## Ba2YZrO6 (space group C2/m), at 15 GPa
r2SCAN meta-GGA results
lattice constant a: 10.17 Å
lattice constant b: 5.834 Å
lattice constant c: 5.966 Å
density: 6.357 g/cm³
mean distance to the nearest neighbour: 2.167 Å
shortest distance from Zr to its first shell of neighbours: 2.050 Å

## ordered CdS<sub>0.5</sub>Se<sub>0.5</sub> (space group No. 166)
HSE06 hybrid DFT results
calculated band gap: 0.63 eV